DFT results

Crystal & Theory & Remark & Activation energy from the adsorbed reactant [eV] \\
\hline
Ru(C2H5)Cl3(ads) → RuCl3(ads) + C2H5(ads) on Ru(0001) & r2SCAN+rVV10//rev-vdW-DF2 & the same calculation in rev-vdW-DF2 missed its lab check; further bonds break past the saddle & 0.56 \\